First-principles data

| crystal | symmetry | system | method | remark | result |
|---|---|---|---|---|---|
| Ru_Al substitutional defect at the Σ7 (321)[-111] symmetric tilt GB in RuAl (CsCl type) | - | one antisite atom per 1.00 nm² | RPBE | not checked against measurements | Rice-Wang change in work of separation per antisite atom, with the antisite atom left at its as-cleaved site (negative = embrittling) 0.37 eV |
| amorphous In-Ga-Zn oxide (In:Ga:Zn = 1:3:2) | - | Ga atom (bonded to 4 O; 3.96 Å from the defect) at an O vacancy holding one H (charge -1; as H on metal; the missing O was bonded to 1 In, 1 Ga and 2 Zn; nearest metals Ga at 1.5 Å, Zn at 1.9 Å, Zn at 2.6 Å, In at 2.7 Å and Ga at 3.6 Å) | LAK on r²SCAN geometries | such values missed their lab check; a learned potential made the glass; it may ionize in a larger cell; metals trap two of the electrons, and in HSE06 such forms are almost never as stable as charge +1; the sign means little, as η is near 1 | NQCC C_Q for Ga-71 10.9 MHz |
| ZnInGaO4 | R3m | Ge on Zn's site | HSE06 + a hydrogenic model with r²SCAN's band mass | the host's gap may be too narrow | (2+/+) charge transition level above the VBM 2.93 eV; (2+/+) charge transition level below the CBM 0.11 eV; (+/0) charge transition level above the VBM 3.01 eV; (+/0) charge transition level below the CBM 0.03 eV |
| reaction Hf(Cp)* + H* → Hf* + CpH* on Si-terminated HfSi(210) (axes b < c < a) | - | - | harmonic transition-state theory on RPBE//rev-vdW-DF2 | only an estimate, as no saddle converged | log10 of the forward rate constant in site⁻¹ s⁻¹ at 200 °C and unit coverages -20.4; log10 of the forward rate constant in site⁻¹ s⁻¹ at 300 °C and unit coverages -14.6; log10 of the forward rate constant in site⁻¹ s⁻¹ at 400 °C and unit coverages -10.6; log₁₀(k_−1/s⁻¹), reverse step, per site with θ = 1 for each reacting adsorbate, T = 300 °C 8.2 |
| YOsB₂ | No. 62 | r2SCAN structure, axes b < a < c | r²SCAN + spin-orbit coupling | - | mean Fermi velocity vF 1.87 ×10⁵ m/s |
| SiBrI₃ on Si-terminated tetragonal WSi₂(112) | - | - | detailed balance with unit sticking on optB88-vdW//rev-vdW-DF2 | the same calculation in rev-vdW-DF2 missed its lab check on binding energies; an adsorbate has partly split; some starts fell apart, so it may be short-lived | desorption rate constant at 200 °C, log10(k/s⁻¹) -6.4; desorption rate constant at 300 °C, log10(k/s⁻¹) -2.5; desorption rate constant at 400 °C, log10(k/s⁻¹) 0.2 |
| the gas-phase protolysis Al(CH3)3 + (CH3)3CNH2 → Al((CH3)3CNH)(CH3)2 + CH4 | - | - | transition-state theory with Eckart tunneling on r²SCAN-D4//ωB97X-D3(BJ) | the same calculation in ωB97M-V missed its lab check on rates | log10 rate constant (cm3 molecule-1 s-1, 100 °C, high-P limit) -15.1; log10 rate constant (cm3 molecule-1 s-1, 200 °C, high-P limit) -15.0; log10 rate constant (cm3 molecule-1 s-1, 300 °C, high-P limit) -15.0; log10 rate constant (cm3 molecule-1 s-1, 400 °C, high-P limit) -14.9 |
| Cu₂Mo₃Se₄ | No. 2 | r2SCAN structure, axes a < b < c | r²SCAN + spin-orbit coupling | - | mean Fermi velocity vF 1.53 ×10⁵ m/s |
| wurtzite Al₀.₇₅Sc₀.₂₅N with 4.17% Be on the cation sublattice and 4.17% O on the anion sublattice | - | stress-free, one quasi-random Al34Sc12Be2N46O2 cell | r2SCAN meta-GGA | - | vL along c at constant D 9.34 km s⁻¹ |
| the reaction MoCl5* + B* → MoCl4* + BCl* on Mo(110) precovered with 23.2 B per nm² | - | 1.12 nm² cell | rev-vdW-DF2 | the barrier may be too low, as DFT didn't follow the whole path; DFT didn't follow the whole path | length of the breaking Mo-Cl bond in the transition state 2.44 angstrom; r(Cl···B) of the newly forming bond in the transition structure 2.03 angstrom; magnitude of the imaginary frequency at the transition state in the rigid-slab approximation 49 1/cm; Bader charge on the adsorbate in the transition state (net) -0.16 e; change in forward activation energy on including zero-point energy -0.04 eV |
| isolated S⁰–V⁰ atom pair | - | lowest electronic state found, head-on collision, by centre-of-mass energy | scalar-relativistic r²SCAN | not checked against measurements | apsis of the collision at 300 eV 0.697 angstrom; apsis of the collision at 1000 eV 0.4602 angstrom; apsis of the collision at 3000 eV 0.3018 angstrom |
| adlayer of Cp on Sc/Si-terminated ScSi(010) (axes c < a < b) | - | 1.16 nm² cell | rev-vdW-DF2 | not checked against measurements | ΔEf per adsorbate at 0.9 nm^-2 vs. CH₄(g) and H₂(g), mean 3.97 eV; ΔEf per adsorbate at 1.7 nm^-2 vs. CH₄(g) and H₂(g), mean 3.98 eV; ΔEf per adsorbate at 2.6 nm^-2 vs. CH₄(g) and H₂(g), mean 4.08 eV; ΔEf per adsorbate at 3.4 nm^-2 vs. CH₄(g) and H₂(g), mean 4.17 eV; ΔEf per adsorbate at 4.3 nm^-2 vs. CH₄(g) and H₂(g), mean 4.69 eV; ΔEf per adsorbate at 5.2 nm^-2 vs. CH₄(g) and H₂(g), mean 5.00 eV |
| loss of one H atom from adsorbed CH₃CH₂CH₃ to the Cu(111) surface, leaving CH₃CH₂CH₂* and H* | - | - | harmonic transition-state theory on rev-vdW-DF2 | this method missed its lab check on barriers | log₁₀ of the forward rate constant kf (s⁻¹) at 200 °C -2.5; log₁₀ of the forward rate constant kf (s⁻¹) at 300 °C 0.0; log₁₀ of the forward rate constant kf (s⁻¹) at 400 °C 1.8; log₁₀(k_−1/s⁻¹), reverse step, per site with θ = 1 for each reacting adsorbate, T = 300 °C 8.1; log10 of the reaction probability per incident gas molecule at 300 °C -12.5 |
| Si substituting Co at the Σ3 (112)[1-10] symmetric tilt GB in Fm3̄m fluorite CoSi₂ | - | one antisite atom per 1.04 nm² | RPBE | not checked against measurements; the fracture surfaces are metastable | ΔW_sep per antisite atom (Rice-Wang, negative for embrittlement), antisite atom in its lowest-energy site on either fracture surface -1.30 eV |
| amorphous SiO2 with 4.1 OH per nm² | - | MoO2Br2 adsorbed on a full inhibitor layer of (dimethylamino)trimethylsilane (bound by SiMe3(NMe2) + H* → SiC3H9* + C2H7N; 2.8 per nm²), less one molecule per cell,, 1.45 nm² cell, gas at 10 Pa | transition-state theory on ωB97M-V//r²SCAN+rVV10 | not checked against measurements; one patch of a glass that a learned potential made; the slab has a lower form; with estimated vibrations | log10 of the equilibrium fractional coverage by the intact molecule at 400 °C, ignoring reactions -9.7 |
| acetylacetone (enol) adsorbed on Ge(100)-(2×1), with one OH and one H on each dimer, and every OH on the same side of the row | - | coverage 0.78 per nm², intact | rev-vdW-DF2//r²SCAN+rVV10 | not checked against measurements | adsorption energy E_ads (negative = exothermic) -0.64 eV |